crystal  system  functional  result
second transition state for Si–O bond breaking in SiO2 wet etching by aqueous F⁻ (cluster model Si(OSiH3)(OH)2-OSiH3)  6 further explicit waters, etchant at 1 mol/L, associative path; at this point: Si-O breaks  B3LYP-D4/C-PCM  distance between the central Si and the leaving O 2.438 Å; abs(ν_imag) 98 cm-1
transition state of the gas-phase ligand exchange Rh(hfac)(CO)2 + SiH2I2 → RhI(CO)2 + SiH2IOC(CF3)(CHC(CF3)(O))  singlet path; hfac: hexafluoroacetylacetonate  ωB97X-D3(BJ)  length of the developing silicon–oxygen bond 1.84 Å; Mayer bond order of the forming Si-O bond 0.67
intermediate of Si-O bond cleavage by water with H3PO4 as assisting agent in the SiGe cluster model SiH(GeH3)2-OH, aqueous phase  3 further explicit waters, etchant at 1 mol/L, associative path; at this point: adduct  B3LYP-D4/C-PCM  distance between the central Si and the leaving O 2.094 Å
third transition state in the aqueous cleavage of the Si-O bond of SiF3-OHf(OH)3 (a cluster model of a silicate of Hf) by water  3 further explicit waters, in pure water, associative path; at this point: Si-O forms  B3LYP-D4/C-PCM  distance between the central Si and the leaving O 1.773 Å; abs(ν_imag) 77 cm-1; r(Si–O, forming) 3.039 Å; entering group–reaction centre–leaving group angle 81 °
second transition state in the aqueous acid hydrolysis of the Si-O bond of Si(OSiH3)2(OH)-OH (a cluster model of SiO2) by H3O⁺  3 further explicit waters, etchant at 1 mol/L, associative path; at this point: Si-O breaks  B3LYP-D4/C-PCM  distance between the central Si and the leaving O 2.317 Å; abs(ν_imag) 152 cm-1
the first transition state in the aqueous cleavage of the Si-O bond of Si(OH)3-OGa(OH)2(H2O) (a cluster model of a silicate of Ga) by HF with H3O⁺  3 further explicit waters, etchant at 1 mol/L, its parts already together, associative path; at this point: Si-F forms  B3LYP-D4/C-PCM  distance between the central Si and the leaving O 1.627 Å; abs(ν_imag) 138 cm-1; r(Si–F, forming) 2.054 Å; entering group–reaction centre–leaving group angle 87 °
sixth transition state in the aqueous cleavage of the Si-O bond of Si(NH2)(OH)2-OSiH3 (a cluster model of silicon oxynitride) by H3PO4 with H3O⁺  3 further explicit waters, etchant at 1 mol/L, its parts already together, associative path; at this point: Si-O breaks  B3LYP-D4/C-PCM  distance between the central Si and the leaving O 2.369 Å; abs(ν_imag) 132 cm-1
product complex of the gas-phase ligand exchange Ir(hfac)(CO)2 + SiH2Cl2 → IrCl(CO)2 + SiH2ClOC(CF3)(CHC(CF3)(O))  singlet; hfac: hexafluoroacetylacetonate  ωB97X-D3(BJ)  Si–O distance (bond formed in the reaction) 1.80 Å; Mayer bond order of the Si–O bond formed in the reaction 1.44